First-principles data

| Crystal | Symmetry | System | Theory | Remark | Result |
|---|---|---|---|---|---|
| In6GaP5As2 | Cm, no. 8 | neutral arsenic antisite on the phosphorus site (site 4 of 5), pure-element reservoirs, 42-atom supercell | r2SCAN | - | defect formation energy 0.06 eV |
| Ti4GaC2As | P-6m2, no. 187 | - | HSE06 | doubtful: it includes the strain energy of another functional's geometry | energy of formation -0.96 eV/atom |
| AgVO3 (silver metavanadate) | P1, no. 1 | - | SCAN0 | - | calculated widest gap near the Fermi level 3.729 eV; calculated gap between filled and empty levels 3.729 eV |
| Ta2WSi2 | P4/mbm, no. 127 | - | r2SCAN | - | density of states within about 0.2 eV of the Fermi level 0.480 states/eV per atom |
| Cu4Al | I4/m | (101) surface, 9.2 Å film | N12 | - | density of states within about 0.2 eV of the Fermi level 0.286 states/eV per atom |
| YZr5N6(010) surface | C2/m, no. 12 | 9.7 Å slab | PBEsol | - | surface energy 3.05 J/m2 |
| RuCoAl(001) surface | Cmcm, no. 63 | 6.4 Å slab | PBEsol | - | mean distance to the nearest neighbour 2.436 Å; distance between the film's outermost nuclei 4.722 Å; shortest distance between two atoms 2.336 Å |
| InAl3As2Sb2 | P-4m2, no. 115 | - | DD-r2SCANH | - | calculated widest gap near the Fermi level 1.769 eV; calculated gap between filled and empty levels 1.769 eV |
| Sc2Pd3Sn2 | R3m | (11-20) surface, 6.8 Å film | LDA | doubtful: it includes the strain energy of another functional's geometry | surface energy 1.54 J/m2 |
| Nb2Te(001) surface | C2/m, no. 12 | 9.5 Å slab | HSE06 | doubtful: it includes the strain energy of another functional's geometry | surface energy 0.39 J/m2 |
| Cd7HgS6Te2 | P3m1, no. 156 | neutral sulfur vacancy (site 6 of 6), pure-element reservoirs, 48-atom supercell | PET-OMat-S (machine-learned potential) | - | defect formation energy 1.99 eV |
| Rb2TeO2F4 | - | (110)-cut slab, approximately 10 Å in thickness, {10-10}-oriented in the parent hexagonal frame, potassium in place of the outermost rubidium | r2SCAN | - | electron affinity 2.42 eV |
| Au3TaSe3S | R3m | - | PBEsol | - | energy of formation -0.31 eV/atom |
| HfTi4C5 | I4/m | - | r2SCAN | - | energy of formation -1.03 eV/atom |
| BaFe2Si2(101) surface | I4/mmm, no. 139 | 3.8 Å slab | LDA | - | work function 4.45 eV |
| MgTi5N6 | C2/m | (010) surface, 8.9 Å film | PBEsol | - | surface energy 3.37 J/m2 |